{"formula": "GeSi2O6", "sg": "C2", "case": "+0.5% biaxial strain in the (100) plane", "xc": "rigid-ion Morse (force field)", "energy relative to the unstrained cell [meV/atom]": 0.137, "mean in-plane stress, positive in tension [GPa]": 0.339}
{"formula": "LiIr2Tl", "sg": "P63/mmc", "case": "on the lattice of LiCo2Tl", "xc": "PBE", "density of states within about 0.2 eV of the Fermi level [states/eV per atom]": 0.808}
{"formula": "TaWMo2Ge4Si4", "sg": "Imm2", "xc": "PBE", "volume [Å³ per atom]": 14.8}
{"formula": "Al1 P1", "sg": "P63/mmc", "case": "at a pressure of 2 GPa", "xc": "rev-vdW-DF2", "remark": "doubtful", "density of states within about 0.2 eV of the Fermi level [states/eV per atom]": 0.073}